DFT-r2SCAN run on Ga₇CuSr₂ (space group P-4m2) finished: dimensionless electron–phonon coupling (EPC) strength λ = 0.62, proportion of the total e-ph coupling strength λ carried by the three lowest-lying branches = 36 %, critical temperature for superconductivity = 1.4 K, T_c (anisotropic) = 1.4 K, McMillan T_c = 1.7 K, Tc (Allen-Dynes) = 1.8 K